Cd2ZnTe3 (I-4m2, tetragonal), (100) surface plane, 9.0 Å slab | HSE06 | electron affinity 3.35 eV
MgCd2Zn2S5 (R3m), P substituting for S (site 2 of 5), 1 in 20 | r²SCAN | substitution energy 3.47 eV
Cd5Zn3S4Se4 (Cm), Ga substituting for Cd (site 1 of 5), 10% Ga | r²SCAN | lattice constant a 27.07 Å | lattice constant b 4.107 Å | lattice constant c 7.136 Å | mean distance from the doped site to its 4 nearest neighbours 2.395 Å | change in volume per atom -0.331 %
GeSi2N4 (P2_1/m, monoclinic), (010) surface plane, 7.4 Å slab | HSE06@PBE | calculated smallest direct gap 2.245 eV
SnSi3O8 (C2/m) | PBEsol | lattice constant a 8.600 Å | lattice constant b 5.687 Å | lattice constant c 4.367 Å | density 5.148 g/cm³ | mean distance to the nearest neighbour 1.812 Å | mean distance from Sn to its 6 nearest neighbours 2.014 Å
Al2Cl3F3 (Fmmm, orthorhombic) | r²SCAN | density 2.623 g/cm³ | mean distance to the nearest neighbour 2.000 Å | lattice constant a 7.151 Å | lattice constant b 8.244 Å | lattice constant c 9.337 Å | mean distance from F to its 2 nearest neighbours 1.820 Å
ZrGe, (10-10)-oriented slab, around 10 Å in thickness | PW91 (remark: doubtful) | density of states within about 0.2 eV of the Fermi level 0.291 states/eV per atom
CuInSTe (I2_12_12_1, orthorhombic) | PBE | formation energy -0.34 eV per atom